Calculated properties

HfZrN2 [P4/mmm, no. 123], at p = 9 GPa / DFT-PBE / N(E) within ~0.2 eV of EF: 0.297 states/eV per atom / mean Fermi speed: 10.36 10⁵ m/s
Sn2Ge3SiN8 [Cm], +1% biaxial strain in the (001) plane / DFT-PBEsol / average volume per atom: 10.9 Å3/atom